Calculated properties

DFT-r2SCAN predicts that an Al atom occupying a Ga lattice site (site 3 of 3) in Ga5Ir6Fe (C2/m) (site fraction 1/10) has a cell parameter a of 7.380 angstrom, a b of 12.82 angstrom, a lattice parameter c of 4.270 angstrom, a ⟨d_NN⟩ (dopant site, 8-fold coordination) of 2.608 angstrom and a change in average atomic volume of -0.246 %.

DFT-r2SCAN gives a Cu atom occupying an Ir lattice site (14-fold site) in ZnIr5Mg2B2 (P4/mbm) (site fraction 1/20) a cell parameter a of 9.378 angstrom, a lattice parameter c of 2.920 angstrom, a ⟨d_NN⟩ (dopant site, 2-fold coordination) of 2.213 angstrom and a change in average atomic volume of -0.192 %.

DFT-r2SCAN predicts that CoRhMo2 (P4/mmm) has a cell parameter a of 3.780 angstrom and a lattice parameter c of 3.813 angstrom.

r2SCAN+D3(BJ) predicts that a N atom occupying a S lattice site in PtTiSTe3 (P3m1) (site fraction 1/4) has a cell parameter a of 3.821 angstrom, a lattice parameter c of 11.53 angstrom, a ⟨d_NN⟩ (dopant site, 3-fold coordination) of 1.959 angstrom and a change in average atomic volume of -2.538 %.

DFT-r2SCAN predicts that a Cd atom occupying a Pd lattice site in AlAu4Pd (Amm2) (site fraction 1/6) has a cell parameter a of 4.139 angstrom, a b of 4.001 angstrom, a lattice parameter c of 12.08 angstrom, a ⟨d_NN⟩ (dopant site, 12-fold coordination) of 2.903 angstrom and a change in average atomic volume of 1.057 %.

DFT-r2SCAN gives Au substituting for Ni (site 5 of 5) in Co2Pd7Ni5 (P3m1) (20% Au) a cell parameter a of 2.707 angstrom, a lattice parameter c of 30.06 angstrom, a ⟨d_NN⟩ (dopant site, 12-fold coordination) of 2.772 angstrom and a change in average atomic volume of 4.139 %.

DFT-r2SCAN gives Te substituting for Se in Cu2HgGeS3Se (Cm) (1 in 4) a cell parameter a of 7.935 angstrom, a b of 7.913 angstrom, a lattice parameter c of 6.615 angstrom, a ⟨d_NN⟩ (dopant site, 4-fold coordination) of 2.605 angstrom and a change in average atomic volume of 1.459 %.

DFT-r2SCAN predicts that Ir4TaCa2Si3 (P-4m2) has a cell parameter a of 4.106 angstrom and a lattice parameter c of 10.42 angstrom.

DFT-r2SCAN gives an Y atom occupying a Sr lattice site in PtSrAs (I4_1md) (site fraction 1/10) a cell parameter a of 4.281 angstrom, a lattice parameter c of 14.98 angstrom, a ⟨d_NN⟩ (dopant site, 12-fold coordination) of 3.204 angstrom and a change in average atomic volume of -1.311 %.

DFT-r2SCAN predicts that a Bi atom occupying a Ge lattice site (6-fold site) in Sn2Ge3STe4 (Cm) (site fraction 1/9) has a cell parameter a of 7.730 angstrom, a b of 20.83 angstrom, a lattice parameter c of 4.570 angstrom, a ⟨d_NN⟩ (dopant site, 6-fold coordination) of 3.165 angstrom and a change in average atomic volume of 0.503 %.

Measurements on RhKRb2F6 (Fm-3m) find a = 8.876 Å (elpasolite, powder) and a density of 4.01 g/cm³ (elpasolite, powder). DFT-HSE06 gives RhKRb2F6 (Fm-3m) a cell parameter a of 8.971 angstrom, a density of 3.928 g/cm3, an average nearest-neighbor distance ⟨d_NN⟩ of 2.269 angstrom and a shortest interatomic distance d_min of 1.974 angstrom.

DFT-PBEsol predicts that Na2Nb2Se3Te (Cm) has a cell parameter a of 6.182 angstrom, a b of 3.570 angstrom, a lattice parameter c of 15.27 angstrom, a density of 5.877 g/cm3, an average nearest-neighbor distance ⟨d_NN⟩ of 2.708 angstrom and an average distance from Nb to its 6 nearest neighbors of 2.653 angstrom.

DFT-r2SCAN predicts that AgSrBaSb (F-43m) has a cell parameter a of 8.140 angstrom.

DFT-PBEsol predicts that Ga substituting for In (site 4 of 6) in In6NP3As2 (Cm) (5.56% Ga) has a cell parameter a of 15.19 angstrom, a b of 4.060 angstrom, a lattice parameter c of 9.725 angstrom, a ⟨d_NN⟩ (dopant site, 4-fold coordination) of 2.289 angstrom and a change in average atomic volume of -1.248 %.

DFT-PBEsol predicts that a Li atom occupying an Ag lattice site in Ag2Ba (Cmmm) (site fraction 1/16) has a cell parameter a of 4.787 angstrom, a b of 8.298 angstrom, a lattice parameter c of 4.296 angstrom, a ⟨d_NN⟩ (dopant site, 3-fold coordination) of 2.714 angstrom and a change in average atomic volume of 0.384 %.

DFT-r2SCAN predicts that an I atom occupying a S lattice site in In2S3 (R-3c) (site fraction 1/18) has a cell parameter a of 6.674 angstrom, a lattice parameter c of 18.19 angstrom, a ⟨d_NN⟩ (dopant site, 4-fold coordination) of 3.148 angstrom and a change in average atomic volume of 4.599 %.

DFT-r2SCAN gives a Ga atom occupying a Zn lattice site (3-fold site) in Zn3RhCa3 (P-1) (site fraction 1/12) a cell parameter a of 4.213 angstrom, a b of 5.806 angstrom, a lattice parameter c of 14.54 angstrom, a ⟨d_NN⟩ (dopant site, 3-fold coordination) of 2.494 angstrom and a change in average atomic volume of -0.070 %.

DFT-r2SCAN predicts that V5Ti (Cmmm) has a cell parameter a of 4.355 angstrom, a b of 12.64 angstrom, a lattice parameter c of 3.024 angstrom, a density of 6.035 g/cm3, an average nearest-neighbor distance ⟨d_NN⟩ of 2.533 angstrom and a shortest interatomic distance d_min of 2.493 angstrom.

DFT-r2SCAN gives a Se atom occupying a N lattice site in Hf2N2O (I4/mmm) (site fraction 1/10) a cell parameter a of 4.119 angstrom, a lattice parameter c of 10.69 angstrom, a ⟨d_NN⟩ (dopant site, 4-fold coordination) of 2.469 angstrom and a change in average atomic volume of 5.782 %.

DFT-HSE06 predicts that a Sn atom occupying a Si lattice site in pyrite-type SiN2 (site fraction 1/16) has a cell parameter a of 4.464 angstrom, a ⟨d_NN⟩ (dopant site, 6-fold coordination) of 2.064 angstrom and a change in average atomic volume of 2.921 %.

DFT-r2SCAN gives Ti3TaW4 (Cmm2) a cell parameter a of 3.187 angstrom, a b of 4.535 angstrom, a lattice parameter c of 18.03 angstrom, a density of 13.51 g/cm3, an average nearest-neighbor distance ⟨d_NN⟩ of 2.729 angstrom and a shortest interatomic distance d_min of 2.702 angstrom.

DFT-r2SCAN gives a Sc atom occupying a Ti lattice site in NbTi2Si2 (P4/mbm) (site fraction 1/12) a cell parameter a of 6.719 angstrom, a lattice parameter c of 3.439 angstrom, a ⟨d_NN⟩ (dopant site, 6-fold coordination) of 2.676 angstrom and a change in average atomic volume of 1.198 %.

In the lab, TaAs2 (NbAs2 type, C2/m) shows a density of 10.34 g/cm³ (X-ray density, X-ray diffraction). DFT-r2SCAN predicts that TaAs2 (I4/mmm) has a cell parameter a of 3.420 angstrom, a lattice parameter c of 8.527 angstrom, a density of 11.01 g/cm3, an average nearest-neighbor distance ⟨d_NN⟩ of 2.759 angstrom and a shortest interatomic distance d_min of 2.747 angstrom.

DFT-r2SCAN gives Al4CuPdY2 (Amm2) a cell parameter a of 6.825 angstrom, a b of 4.242 angstrom, a lattice parameter c of 10.23 angstrom, a density of 5.107 g/cm3, an average nearest-neighbor distance ⟨d_NN⟩ of 2.625 angstrom and a shortest interatomic distance d_min of 2.524 angstrom.

DFT-HSE06 predicts that a Se atom occupying a S lattice site (site 1 of 3) in Ag3AsS4 (Pmn2_1) (site fraction 1/16) has a cell parameter a of 7.927 angstrom, a b of 7.028 angstrom, a lattice parameter c of 6.677 angstrom, a ⟨d_NN⟩ (dopant site, 4-fold coordination) of 2.581 angstrom and a change in average atomic volume of 0.808 %.

DFT-PBEsol gives HgCd2SeTe2 (C2) a cell parameter a of 7.531 angstrom, a b of 4.457 angstrom and a lattice parameter c of 10.09 angstrom.

DFT-r2SCAN gives TaAgO3 (R-3c) a cell parameter a of 5.526 angstrom and a lattice parameter c of 13.79 angstrom.

DFT-HSE06 predicts that MgGeNb2O8 (Cm) has a cell parameter a of 12.46 angstrom, a b of 3.806 angstrom and a lattice parameter c of 6.569 angstrom.

DFT-r2SCAN predicts that Mo8Ti (C2/m) has a cell parameter a of 12.97 angstrom, a b of 4.453 angstrom, a lattice parameter c of 5.230 angstrom, a density of 9.636 g/cm3, an average nearest-neighbor distance ⟨d_NN⟩ of 2.711 angstrom and a conventional unit cell angle β of 111.5 °.

r2SCAN+D3(BJ) predicts that Si substituting for Ga (next to 1 Ga and 3 Se) in In2Ga2Se3Te (P1) (1 in 8) has a cell parameter a of 3.982 angstrom, a b of 6.935 angstrom, a lattice parameter c of 8.567 angstrom, a ⟨d_NN⟩ (dopant site, 4-fold coordination) of 2.389 angstrom and a change in average atomic volume of -0.149 %.

DFT-r2SCAN gives AlIn3N3As (Pm) a cell parameter a of 5.568 angstrom, a b of 3.537 angstrom and a lattice parameter c of 7.129 angstrom.

DFT-HSE06 gives ScLa3O6 (Amm2) a cell parameter a of 3.892 angstrom, a b of 9.420 angstrom, a lattice parameter c of 8.515 angstrom, a density of 5.933 g/cm3, an average nearest-neighbor distance ⟨d_NN⟩ of 2.245 angstrom and a shortest interatomic distance d_min of 1.989 angstrom.